DFT results

| Compound | Symmetry | System | Theory | Remark | me* [m_0] |
|---|---|---|---|---|---|
| C12H16CdN2S8 | C2/m | - | LDA | - | 1.54 |
| ZrTiO4 | P2/c | -3% biaxial strain in the (010) plane | PBEsol | - | 1.85 |
| In2Ga2SSe3 | Pm | -2.4% (001) biaxial strain | r2SCAN+D3(BJ) | - | 0.22 |
| InGaAl2Sb4 | R3m | - | rSCAN | - | 0.05 |
| YCuS2 | P3m1 | - | PBEsol | - | 0.66 |
| InGaO3 | Cmc21 | +1% biaxial strain in the (010) plane | LAK | - | 0.26 |
| C2H6N4Se2 | P21/c | +1.5% biaxial strain in the (001) plane, other dimensions held | HSE06+D3(BJ) | - | 2.88 |
| Rb2TeCl4Br2 | I4/mmm | -1.6% uniaxial deformation along [110] | r²SCAN | - | 0.53 |
| ZrTiNi2Si2 | P-4m2 | - | N12 | doubtful | 0.56 |
| LiLu2NbO6 | P21/c | -1.6% (010) biaxial strain | r2SCAN+SOC | - | 1.25 |
| La2Pd2O7 | Fd-3m | - | PBEsol | - | 1.08 |
| SrB2PtO6 | R-3 | -2.4% (0001) biaxial strain | LDA | - | 2.34 |
| Cs2LiYI6 | Fm-3m | +2% uniaxial deformation along [110] | r²SCAN | doubtful | 1.02 |
| Al4B3As7 | Imm2 | - | TASK | - | 0.29 |
| SnS2 (tin disulfide) | R-3m | under 4 GPa pressure | TASK | - | 0.41 |
| AlSiO3 | P-31m | +2% uniaxial strain along [1-100] | PBEsol | - | 1.06 |